Simulation summary

compound & symmetry & system & theory & remark & nearest-neighbor distance of W in bulk, q = 0 [Å] & q_Löwdin(W), bulk, defect charge 0 [e] & Hirshfeld moment on the W atom in the bulk crystal (q = 0) [μ_B] & ΔV$_{rel}$ (bulk, q = 0) [Å3] \\
\hline
C & Fd$\bar{3}$m, No. 227 & W_C at a Lomer edge dislocation, Burgers vector 1/2⟨110⟩, line along ⟨110⟩, glide plane (001), core structure: 5/7 ring, one defect per 10.1 Å of line & r2SCAN & the crystal between the cell's cores is strongly sheared & 1.86 & 0.85 & 1.30 & 15.5 \\